{"compound": "K2EuSi4O10F", "space_group": "P21/m", "method": "r2SCAN", "E(VB) − E(VB−1) in the spin channel of the valence-band maximum [eV]": 0.00, "absolute energy difference between the majority- and minority-spin VBMs [eV]": 0.91}
{"compound": "trigonal CsNaTcCl6", "space_group": "P-31c", "method": "r2SCAN+rVV10", "E(VB) − E(VB−1) in the spin channel of the valence-band maximum [eV]": 0.00}
{"compound": "hexagonal La3FeWO6S3", "space_group": "P6_3/m", "method": "r2SCAN", "E(VB) − E(VB−1) in the spin channel of the valence-band maximum [eV]": 0.00}
{"compound": "tetragonal Ba4Fe2S4I5", "space_group": "I4/m", "method": "r2SCAN+rVV10", "E(VB) − E(VB−1) in the spin channel of the valence-band maximum [eV]": 0.08}